First-principles data

otherwise clean GaAs(001)-β2(2×4) surface, reaction SH* → S* + H* (decomposition of an adsorbed fragment; the group's H moves to a surface As atom that is three or more bonds from its site, and its S atom bonds to a surface Ga atom that is two bonds from its site) at a threefold atom at the trench's edge and the dimer atom that it bears (Ga-SH and As-H), 2.55 nm² cell | transition-state theory on ωB97M-V//r2SCAN+rVV10 (remark: r2SCAN+rVV10 missed its lab check on barriers) | base-10 logarithm of the barrier-crossing rate constant in s⁻¹ at 400 °C: 2.8 | base-10 logarithm of the barrier-crossing rate constant in s⁻¹ at 550 °C: 4.4 | base-10 logarithm of the barrier-crossing rate constant in s⁻¹ at 700 °C: 5.5